ordered Ge1.5Si1.5C2 (space group #160), at 2 GPa by r²SCAN+rVV10 → average volume per atom 12.8 Å^3/atom
Ca2LaPt2PdGa3 (space group #38), at 3 GPa by PET-MAD-S 1.6 (machine-learned potential) → average volume per atom 19.7 Å^3/atom
Pb3Mg3SSe5 (space group #156), +1.5% shear strain between [0001] and [1-100] by HSE06 → calculated lowest direct bandgap 1.404 eV, strain energy per atom 0.689 meV per atom, σ_shear 0.608 GPa
LaPd2GeSb (space group #129) by MACE-MPA-0 (machine-learned potential) (remark: without LO-TO splitting) → highest optical phonon frequency at Γ 192 cm^-1
TaW3Co8 (space group P-4m2) by HSE12 → electronic DOS in a window of about ±0.4 eV centered on the Fermi energy 0.335 states/eV per atom, spin polarization ratio near the Fermi energy -23.56 %, maximum site-projected spin moment 2.304 μB
BaSr2CaTe4 (space group P2/m) by MACE-MPA-0 (machine-learned potential) → min. optical phonon freq. at Γ (imag. as negative) 47.90 cm^-1
Al5N2PAs2 (space group R3m) by MACE-MPA-0 (machine-learned potential) (remark: without LO-TO splitting) → highest optical phonon frequency at Γ 701 cm^-1
Zr3Nb5Si8 (space group #6) by GGA-PBEsol → E_f -0.77 eV per atom
Ti5Rh4Al (space group #123), on the lattice of Ti5Mo4Al by AM05+SOC → electronic DOS in a window of about ±0.2 eV centered on the Fermi energy 1.397 states/eV per atom
ordered Si0.5Ge0.5 (space group #115) by MS-B86bl → average volume per atom 21.5 Å^3/atom
MnGa2PO8 (space group #65) by PET-OMat-S (machine-learned potential) → Hill shear modulus 95.22 GPa, Hill-averaged Young's modulus 241.2 GPa, polycrystalline Poisson's ratio ν (Hill average) 0.266, longitudinal acoustic velocity (polycrystalline average) 7.676 km/s, polycrystalline transverse sound velocity 4.331 km/s, Debye temperature from elastic constants 674.1 K
HfPdAg (space group #107), -0.5% uniaxial strain along [110] by CHGNet 0.3.0 (machine-learned potential) → average volume per atom 18.1 Å^3/atom
dihafnium silicide (space group #189) by r²SCAN → E_f -0.71 eV per atom; vs experiment: Hf2Si (I4/mcm): formation enthalpy -190 kJ/mol (298 K)
Sc2Ni6B (space group #225), +2.4% uniaxial strain along [110] by HSE12s → calculated E_g 0.00 eV
Li3NbS2Se2 (space group #9), Cc order with 67% unlike pairs by GGA-PBEsol (remark: doubtful) → reciprocal of the direction-averaged inverse hole effective mass 1.880 m_e
C6H6Se4 (space group #4), at 1 GPa by rVV10 (remark: doubtful) → reciprocal of the direction-averaged inverse hole effective mass 1.454 m_e